Calculated properties

DD-PBE0 run on Cl dopant at the O site of amorphous Ga-Zn-O with cation ratio Ga:Zn = 2:1, in place of an O atom that was bonded to Ga at 1.84 and 1.88 Å and Zn at 1.96 Å, Fermi level at the bottom of the conduction band, with 1/2 Cl2 and 1/2 O2 as references (remark: a learned potential made the glass; not checked against measurements; one site in one model; includes a lasting rearrangement of the glass) finished: formation energy in charge state -1 = 2.42 eV
LAK on r2SCAN geometries run on amorphous oxide with a metal composition of In:Ga:Zn = 5:1:6, In atom (bonded to 4 O; to 6 O without the defect; 2.60 Å from the defect) at an O vacancy (charge 0; the missing O was bonded to 4 In; nearest metals In at 1.5 Å, In at 2.1 Å, In at 2.2 Å, In at 2.6 Å and Zn at 3.7 Å) (remark: such values missed their lab check, which had only other elements; a learned potential made the glass) finished: ¹¹⁵In NQCC (C_Q) = 386 MHz
LAK ΔSCF on r2SCAN geometries run on low-density amorphous InGaZnO4 (4.75 g/cm³), O atom (neighbours Ga at 1.88 Å (which has 4 O), Ga at 1.91 Å (4 O), In at 2.29 Å (5 O); 2.28 Å from the defect) at an O vacancy (charge +2; the missing O was bonded to 2 In and 1 Ga; nearest metals In at 1.9 Å, In at 2.5 Å, Ga at 2.7 Å, Ga at 3.4 Å and In at 3.8 Å) (remark: not checked against measurements; a learned potential made the glass; without the cell's charged background, about 0.2 eV higher per unit of positive charge) finished: O 1s XPS binding energy shift vs. the mean over O atoms in the defect-free film = 0.62 eV
HSE06+rVV10 on r2SCAN+rVV10 geometries run on Sb single atom on suspended monolayer h-BN containing a four-atom vacancy cluster (N + 3 nearest neighbours) (remark: the same calculation in r2SCAN+rVV10 missed its lab check) finished: binding energy at the global-minimum site with respect to the free atom, positive if bound = 6.96 eV, most favourable site energy, adatom on the perfect sheet taken as zero = -6.79 eV
r2SCAN-D4//ωB97X-D3(BJ) run on gas-phase dissociative ionization e⁻ + Mo(MeCp)2 → Mo(MeCp)⁺ + MeCp + 2 e⁻ (remark: not checked against measurements) finished: thermochemical reaction threshold ΔE(0 K) = 10.86 eV
rev-vdW-DF2 run on clean Si(001)-(2×1) surface, band of the rock of SiH2 bonded to C and Ge (mixed with the rock of CH3 bonded to Si; one mode per cell) at the reacting site after the step SiH3CH3(g) → SiH2CH3* + H* (at neighbouring atoms of two dimers in one row (bare Si and bare Ge)), cell area 2.4 nm² (remark: not checked against measurements; the product may have lower forms) finished: IR intensity per cell with the field normal to the surface = 0.0 km/mol
ωB97M-V/SMD//B3LYP-D4 run on aqueous cleavage of the Si-O bond of Si(CH3)(OH)2-OSiH3 (a cluster model of a low-k organosilicate) by water (helped by NH4⁺), with 3 extra explicit water molecules and 1 M etchant, via an associative route other than the lowest route identified (remark: this method missed its lab check) finished: Gibbs free energy barrier at 25 °C (largest rise from the reactants or any preceding minimum) = 123.0 kJ/mol
PBEsol run on Sb_6 cluster adsorbed on Ti(0001), most stable of the structures adsorbed flat (remark: the program warned about an electronic state; the slab's magnetism may be an artefact) finished: d_min(Sb-Sb) in the cluster = 2.97 angstrom, shortest distance to a surface Ti atom = 2.63 angstrom, Hirshfeld-partitioned net spin moment on the supported cluster = 0.0 Bohr magnetons, energy to detach the cluster from the support with its shape held frozen (positive if bound) = 20.44 eV
HSE06 ΔSCF on r2SCAN geometries run on rutile GeO2 (P42/mnm), Y on Ge's site, charge -1, atom: Ge with 6 O at 1.82 to 1.94 Å, 2.9 Å from the defect (remark: such values missed their lab check) finished: EB(Ge 2p) − EB(Ge 2p, perfect crystal) = -0.56 eV
harmonic transition-state theory on RPBE//rev-vdW-DF2 run on CO2_ad → CO_ad + O_ad on PtSi (011) (Si-terminated, axes b < a < c) (remark: the surface itself rearranges) finished: log10 of the reverse rate constant in s⁻¹ at 300 °C, per site at unit coverages = 12.1
r2SCAN run on Sn at the coincidence interface of Cu(111) with Ti(0001), one solute atom per 0.66 nm², matched at 4:3 surface cells, rotated by 30°, Ti strained by -0.6% and -0.6% (remark: this method missed its lab check; an idealized interface, with no sites tried inside the Ti; the conductor would break within itself first) finished: ΔW_sep per solute atom (Rice-Wang), solute on the Cu fracture surface, negative for embrittlement = -1.25 eV, ΔW_sep (solute on the Cu fracture surface) = -0.30 J/m2
RPBE//rev-vdW-DF2 run on the reaction CH3C(CH)NH* → CH3C(CH)N* + H* on Al/Ni-terminated NiAl(110) (remark: not checked against measurements) finished: ΔE of reaction with adsorbates at infinite separation = 0.46 eV
HSE06-D3(BJ)//r2SCAN+rVV10 run on amorphous HfO2 with 6.7 OH/nm², H2O adsorbed on a full inhibitor layer of hexamethyldisilazane (bound by SiMe3(NHSiMe3) + H* → SiC3H9* + SiC3H11N; 2.5 per nm²), 1.19 nm² supercell (remark: r2SCAN+rVV10 missed its lab check on layers' densities and losses; one patch of a glass that a learned potential made) finished: molecular ΔE_ads (negative for binding) = -0.88 eV
r2SCAN run on 4H-silicon carbide, oxygen replacing carbon complexed with boron replacing silicon, 4H polytype, charge +1, on the Si site with 4 C at 1.88 to 1.89 Å and the C site with 4 Si at 1.88 to 1.90 Å, atom: O with 3 Si at 1.84 to 1.85 Å, part of the defect finished: ground-state q_Bader(O) = -1.67 e
r2SCAN run on beta-silicon nitride (#176), oxygen replacing nitrogen complexed with germanium replacing silicon, net charge -1, on the nitrogen lattice site with 3 N–Si bonds of 1.73 Å (remark: such values missed their lab check) finished: initial-state N 1s core-level shift ΔEB with respect to the perfect crystal for the atom at 4.3 Å from the defect centre = -0.48 eV
detailed balance with unit sticking on optB88-vdW//rev-vdW-DF2 run on MoOCl bound to the (001) face of β-Mo2N terminated by both molybdenum and nitrogen (remark: the same calculation in rev-vdW-DF2 missed its lab check on binding energies) finished: log10 of the desorption rate constant in s⁻¹ at 200 °C = -42.6, log10 of the desorption rate constant in s⁻¹ at 300 °C = -31.9, log10 of the desorption rate constant in s⁻¹ at 400 °C = -24.4